Simulation summary

According to transition-state theory with Eckart tunneling on PBE0-D3(BJ)//ωB97X-D3(BJ), the gas-phase ligand exchange WH(O)2Cl + SiH4 → WH2(O)2 + SiH3Cl (remark: not checked against measurements) has a log10 of the rate constant in cm³ molecule⁻¹ s⁻¹ (100 °C, high-pressure limit) of -26.3, a log10 of the rate constant in cm³ molecule⁻¹ s⁻¹ (200 °C, high-pressure limit) of -23.6, a log10 of the rate constant in cm³ molecule⁻¹ s⁻¹ (300 °C, high-pressure limit) of -21.8 and a log10 of the rate constant in cm³ molecule⁻¹ s⁻¹ (400 °C, high-pressure limit) of -20.5. According to HSE06//r2SCAN+rVV10, NH₂/H-terminated GaN(101̄0) (NH₂ on every top Ga, H on every top N) with 1.0 HCl nm⁻² adsorbed (A = 0.99 nm² per surface cell) has a highest occupied level of the slab's upper half (relative to vacuum) of -6.62 eV and a lowest unoccupied level of the slab's upper half (relative to vacuum) of -2.95 eV. According to RPBE, one Ni adatom on the Ta(110) surface biaxially compressed by 3% (remark: the same calculation in r2SCAN+rVV10 missed its lab check on metal adatoms) has an adsorption energy from the free atom (negative if bound) of -4.577 eV. According to optB88-vdW on rev-vdW-DF2 geometries, an ordered monolayer of the phosphonic acid C18H39O3P (R-PO(OH)2 → RPO3H* + ½ H2, R = octadecyl) on unmodified tungsten (110) (3.54 × 10¹⁴ molecules/cm², 1 per cell) (remark: this kind of calculation missed its lab check; such changes were mostly too negative; noisy by about 0.05 eV) has a change in work function on coating of -2.10 eV. According to r2SCAN+rVV10, La,Nb co-doped antipolar orthorhombic Pbca HfO₂ with 6.25% La and 6.25% Nb on the cation sites (in-plane lattice fixed to the polar phase's (001) plane at +2% biaxial strain, most stable orientation of this phase, one Hf₂₈La₂Nb₂O₆₄ special quasirandom structure) has a mean Bader charge of La of 2.15 e, a mean Bader charge of Hf of 2.73 e, a mean Bader charge of Nb of 2.87 e and a mean Bader charge of O of -1.35 e. According to RPBE, substitutional Cd at the Σ9 (221)[11̄0] symmetric tilt grain boundary of fcc Al (80-site bicrystal (narrowest width 5.6 Å, GBs 14 Å apart) with one Cd per 0.48 nm² of GB, stretched normal to the GB plane at 0 K with the lateral cell vectors frozen) (remark: not checked against measurements; the boundary with Cd rearranged before its highest stress; the clean boundary rearranged before its highest stress) has a change in the ideal tensile strength from the clean boundary's of -20.8 %. According to r2SCAN, Cl_O in a-InGaZnO₄ (O site with d(O–Zn) = 1.91 Å and d(O–In) = 2.16, 2.16, 2.29 Å in the defect-free cell) (remark: a learned potential made the glass; not checked against measurements; one site in one model) has a reaction energy of filling the O vacancy (negative if favourable) (from ½Cl2, charge 0 when empty and +1 when filled, Fermi level at the conduction band minimum) of -1.65 eV and a reaction energy of filling the O vacancy (negative if favourable) (from ½Cl2, charge +2 when empty and +1 when filled, Fermi level at the conduction band minimum) of -2.16 eV. At the r2SCAN+rVV10 level, one Co adatom on the Ru(0001) surface biaxially compressed by 1.5% shows a distance to the nearest Ru atom (at the easiest hop's saddle) of 2.38 Å, a height above the clean surface's outermost atom (at the easiest hop's saddle) of 1.94 Å, a Bader charge (at the easiest hop's saddle) of 0.25 e and a magnitude of its Hirshfeld spin moment (at the easiest hop's saddle) of 2.20 μB. At the DD-r2SCAN level, iron at an interstitial site in monoclinic hafnium oxide (lowest-energy configuration for each charge state) (remark: not checked against measurements) shows a relaxation volume (charge +1, Fermi level at the valence band top) of 6.8 Å³ and a relaxation volume (charge +1, Fermi level at the conduction band bottom) of 8.0 Å³. At the ωB97X-D3(BJ) level, the gas-phase ligand exchange Mo(N(CH3)2)4 + SiH2I2 → Mo(N(CH3)2)3I + SiH2IN(CH3)2 shows a Mo-N distance (reacting bond in the first reactant) of 1.93 Å, a Mo-N Mayer bond order (reacting bond in the first reactant) of 0.96, a Hirshfeld charge on the Mo in the first reactant of 0.64 e, a Si-I distance (reacting bond in the second reactant) of 2.41 Å, a Si-I Mayer bond order (reacting bond in the second reactant) of 1.18 and a Hirshfeld charge on the Si in the second reactant of 0.24 e. According to r2SCAN, an O atom (bonded to 2 In and 1 Ga; 3.58 Å from the defect) at an O vacancy (charge +2; the missing O was bonded to 2 In and 1 Ga; nearest metals In at 2.1 Å, In at 2.7 Å, Ga at 3.0 Å, Ga at 3.0 Å and Ga at 3.2 Å) in amorphous indium-gallium oxide (1:1 In:Ga) (remark: not checked against measurements; a learned potential made the glass; includes a lasting rearrangement of the glass; without the cell's charged background, about 0.2 eV higher per unit of positive charge; with the core hole its sign may differ) has an initial-state O 1s binding-energy shift (relative to its element's mean in the defect-free film) of -0.96 eV and an initial-state O 1s binding-energy shift (relative to the same atom without the defect) of -0.31 eV. At the r2SCAN ΔSCF on r2SCAN+rVV10 geometries level, an O atom (bonded to C, and to La of the surface; one of 3 alike) of intact adsorbed Mo(CO)6 on bare hexagonal La2O3(0001) (coverage 0.83 per nm²) (remark: not checked against measurements; a bond of the surface opens; a little less sure, as it converged slowly) shows a core-level O 1s binding-energy shift (relative to O bonded to C in gaseous hexacarbonylmolybdenum) of -2.18 eV and a final-state (screening) part of the O 1s shift (relative to O bonded to C in gaseous hexacarbonylmolybdenum) of -1.15 eV.